First-principles data

SevenNet-0 (machine-learned potential) predicts that wurtzite InAs (-1% biaxial strain in the (0001) plane) has a strain energy Es of 1.358 meV/atom and a mean in-plane stress σ∥ (positive = tensile) of -0.754 GPa.

SevenNet-l3i5 (machine-learned potential) gives TiRb₃F₇ [P4/mbm, no. 127] (+1% biaxial strain in the (001) plane) a strain energy Es of 0.348 meV/atom and a mean in-plane stress σ∥ (positive = tensile) of 0.290 GPa.

GFN1-xTB (tight binding) gives TiVCN [R3m, no. 160] (-1.5% uniaxial strain along [0001], other dimensions held) a strain energy Es of 1.929 meV/atom and a uniaxial tensile stress (negative in compression) of -5.199 GPa.

MACE-MPA-0 (machine-learned potential) gives TiMoSi2 [Pmm2] (-1.5% biaxial strain in the (001) plane) (remark: doubtful: it relaxed to a cell whose proportions differ from the given one's by over 8%) a strain energy Es of 6.255 meV/atom and a mean in-plane stress σ∥ (positive = tensile) of -4.380 GPa.

LDA predicts that NbTa₂N₃ [R32, no. 155] (+0.8% biaxial strain in the (10-10) plane) has a strain energy Es of 3.074 meV/atom and a mean in-plane stress σ∥ (positive = tensile) of 6.279 GPa.

GGA-PBE gives MnCuCd2 [P4/mmm] (+2.4% biaxial strain in the (001) plane) (remark: doubtful) a strain energy Es of 1.602 meV/atom.

GGA-PBE gives NiO [P42/mmc] (+1% uniaxial strain along [100]) a strain energy Es of 0.669 meV/atom and a uniaxial tensile stress (negative in compression) of 2.124 GPa.

PET-MAD-S 1.6+D3(BJ) (machine-learned potential) gives SnC [R3m, no. 160] (-0.75% biaxial strain in the (0001) plane) a strain energy Es of 1.955 meV/atom and a mean in-plane stress σ∥ (positive = tensile) of -2.627 GPa.

PET-OMat-S (machine-learned potential) predicts that wurtzite InSb (+1% biaxial strain in the (11-20) plane) has a strain energy Es of 1.680 meV/atom and a mean in-plane stress σ∥ (positive = tensile) of 0.717 GPa.

PET-OMAD-S (machine-learned potential) gives Ir2Pd [I4/mmm] (-3% uniaxial strain along [001], other dimensions held) a strain energy Es of 18.33 meV/atom and a uniaxial tensile stress (negative in compression) of -14.40 GPa.

PET-OMat-S (machine-learned potential) predicts that TiNbAl6 [Cmmm] (-1% uniaxial strain along [100]) has a strain energy Es of 1.266 meV/atom and a uniaxial tensile stress (negative in compression) of -2.592 GPa.

PET-OMAD-S (machine-learned potential) gives ordered Ge₀.₇₅Si₀.₂₅O₂ [Cmmm, no. 65] (+2% biaxial strain in the (001) plane) a strain energy Es of 8.006 meV/atom and a mean in-plane stress σ∥ (positive = tensile) of 6.793 GPa.